Compound; System; Theory; Remark; Result
normal Ge-Ge bond near the interface between nitrided GeO2 and Ge(001); 0.1 Å into the amorphous GeO2 from interface 2, at a site bonded to 3 Ge + 1 O, Fermi level at the VBM of Ge; DFT (r2SCAN); "one site in one model; not converged with the cell's size; not checked against measurements"; formation energy from the neutral site as built (charge -1) 1.60 eV
regular Si atom (as a self-trapping site) near the interface of SiO2 on Si(001) (model 3); 3.4 Å into the amorphous SiO2 from interface 2, at a site bonded to 4 O, Fermi level at the VBM of Si; DFT (r2SCAN); "one site in one model; not checked against measurements"; formation energy from the neutral site as built (charge 0) 0.00 eV
regular Hf atom (as a self-trapping site) near the interface of amorphous HfO2 on amorphous In3GaZn2O8; 4.0 Å into the amorphous HfO2 from interface 2, at a site bonded to 5 O, Fermi level at the VBM of amorphous In3GaZn2O8; hybrid DFT (HSE06); "one site in one model; not checked against measurements"; formation energy from the neutral site as built (charge 0) 0.00 eV
a regular Hf atom (as a self-trapping site) near the interface of HfO2/SiO2 on Si(110); 0.5 Å into the amorphous SiO2 from interface 3, the second interface of SiO2 with HfO2, at a site bonded to 5 O, Fermi level at the VBM of Si; hybrid DFT (HSE06); "one site in one model; not checked against measurements"; formation energy from the neutral site as built (charge 0) 0.00 eV
regular O atom (as a self-trapping site) near the interface of amorphous HfO2 on amorphous SiO2; 4.6 Å into the amorphous HfO2 from interface 2, at a site bonded to 2 Hf, Fermi level at the VBM of amorphous HfO2; hybrid DFT (HSE06); "one site in one model; not checked against measurements"; "formation energy from the neutral site as built (charge +1) -0.42 eV; formation energy from the neutral site as built (charge 0) 0.00 eV"